Computed values

Co1 Cu1 S2 in R3̄m
functional: PBEsol+U
electron effective mass: 0.48 m_e

Ge1 O8 Si2 Sn1 in P2, neutral vacancy on the Si sublattice (site 2 of 2), 24-atom supercell
functional: RS-DDH
remark: doubtful
calculated largest spacing between adjacent energy levels near the Fermi level: 2.966 eV

As1 O8 V1 Y2 in I4̄m2
functional: revTPSS
formation energy from the elements: -2.7 eV atom⁻¹

Al7 Cu2 Sc3 in C2/m, neutral vacancy on the Sc sublattice (16-fold site), vs. pure elements, 36 atoms/cell
functional: DFT (PBEsol)
energy of formation: 3.0 eV

In2 N4 Sc1 Y1 in P2/m, neutral vacancy on the N sublattice (next to 3 In, 2 Sc and 1 Y), vs. pure elements, 32 atoms/cell
functional: r2SCAN+D3(BJ)
remark: doubtful: it includes the strain energy of another functional's geometry
energy of formation: 3.1 eV

P in Amm2, neutral interstitial H atom, vs. pure elements, 24 atoms/cell
functional: r2SCAN+D3(BJ)
energy of formation: 0.7 eV

As1 S3 Sc4 in I4/mmm, (1 0 0) surface plane, 13.1 Å slab
functional: r2SCAN+D3(BJ)-ATM
remark: doubtful
D(E) averaged from about 0.2 eV below to about 0.2 eV above EF: 0.552 states/eV per atom

Cu2 Mg1 Sc1 in Fm3̄m, (1 1 0) surface plane, 6.7 Å slab
functional: TM
electron work function: 3.7 eV

C2 Y3, (112̄0) slab, approximately 7 Å thick, with Lu on the outermost Y sites
functional: rev-vdW-DF2
electron work function: 2.7 eV

MoCoNi2Si5 in I-4m2
functional: PET-OMat-S (machine-learned potential)
formation energy from the elements: -0.3 eV atom⁻¹

TiAlNb2C4 in C2/m, (010) surface, 6.2 Å film
functional: r2SCAN meta-GGA
specific surface energy: 3.2 J/m2

Mn3 Mo1 Ti2, (110) slab, approximately 8 Å thick, with Re on the outermost Mn sites
functional: r2SCAN meta-GGA
D(E) averaged from about 0.2 eV below to about 0.2 eV above EF: 0.762 states/eV per atom

AlB2N3 in Pm, neutral Al vacancy (site 1 of 2), 48-atom cell, from the pure elements
functional: SevenNet-0 (machine-learned potential)
energy of formation: 7.0 eV

Cd1 Hg2 S3 in Imm2, (1 0 0) surface plane, 6.2 Å slab
functional: HSE06 hybrid DFT
calculated band gap: 2.0 eV

Al1 Nb2 Ru3 in P4/mmm
functional: r2SCAN meta-GGA
formation energy from the elements: -0.5 eV atom⁻¹

Al4 Ga1 N5 in Cm, neutral vacancy on the N sublattice (site 2 of 5), vs. pure elements, 50 atoms/cell
functional: HSE06 hybrid DFT
energy of formation: 5.0 eV

Ag2 Pd5 Te1 in I4mm
functional: r2SCAN meta-GGA
length of lattice vector a: 6.741 Å
lattice parameter c: 5.833 Å

Br4 H2 Li1 Rb1 in I222
functional: HSE06 hybrid DFT
electron effective mass: 0.40 m_e

Ag2 F5 Pd1 in C2/c, (1 1 0) surface plane, 9.6 Å slab
functional: r2SCAN meta-GGA
electron affinity (EA): 5.5 eV

Ga1 Se2 Y1 in R3̄m
functional: HSE06 hybrid DFT
formation energy from the elements: -1.4 eV atom⁻¹

Ca3 In4 Mg1 in P4/mmm, (1 1 0) surface plane, 5.3 Å slab
functional: HSEsol
remark: doubtful: the cells may differ in a second way, such as a distortion that only some of them made, so their differences needn't come from the stated change
D(E) averaged from about 0.2 eV below to about 0.2 eV above EF: 0.403 states/eV per atom

Be1 Br3 Cs1 in Cmc2₁, (0 1 0) surface plane, 7.1 Å slab
functional: N12-SX
electron affinity (EA): 1.3 eV

Pb4Ge2TeSe5 in C2/m
functional: DFT (PBEsol)
formation energy from the elements: -0.4 eV atom⁻¹

Pb8Se5Te3 in P2/m, Li substituting for Pb (site 3 of 4), 1 in 16
functional: rev-vdW-DF2
calculated E_LUMO − E_HOMO: 0.000 eV